reaction Ru(cod)(CO)3* → Ru(cod)(CO)2* + CO* on Ru(0001) precovered with 7.5 CO per nm², 1.59 nm² cell, cod: 1,5-cyclooctadiene by r2SCAN+rVV10//rev-vdW-DF2 (remark: the same calculation in rev-vdW-DF2 missed its lab check on clean surfaces' barriers; a ligand is bound by another atom than usual) => forward barrier E_a,fwd, referenced to the adsorbed reactant 0.04 eV
reaction Ir(MeCp)(chd)* → Ir(chd)* + (MeCp)* on Ir(100), chd: 1,3-cyclohexadiene by RPBE//rev-vdW-DF2 (remark: an adsorbate's ring lies on the surface, and has nearly left its metal) => forward barrier E_a,fwd, referenced to the adsorbed reactant 0.43 eV